Computed values

r²SCAN gives Sr2AcYO4I2 (Amm2) (remark: doubtful: the cell and its end members may not have kept one structure) an energy of mixing ΔE_mix (reference states: SrAcO2I and SrYO2I, both in space group I4mm) of -3.765 meV per atom.